Computed values

| Compound | System | Method | Greatest distance of the primary recoil atom from its original site for an initial kinetic energy of 6.91 eV [angstrom] | Greatest distance of the primary recoil atom from its original site for an initial kinetic energy of 11.9 eV [angstrom] | Greatest distance of the primary recoil atom from its original site for an initial kinetic energy of 14.3 eV [angstrom] | Greatest distance of the primary recoil atom from its original site for an initial kinetic energy of 17.2 eV [angstrom] | Greatest distance of the primary recoil atom from its original site for an initial kinetic energy of 18.8 eV [angstrom] | Greatest distance of the primary recoil atom from its original site for an initial kinetic energy of 20.6 eV [angstrom] |
|---|---|---|---|---|---|---|---|---|
| WS2 | knocked-on tungsten atom, 2H phase, S coordination 6, 150 atoms, 0 K, r2SCAN+rVV10 a and c, recoil ~3° from the direction opposite one bond, 42° from the nearest bond, polar angle 47° from c, impact parameter 1.3 Å relative to the S atom 3.8 Å ahead | r²SCAN molecular dynamics | 0.92 | 1.77 | 2.04 | 2.45 | 2.96 | 3.67 |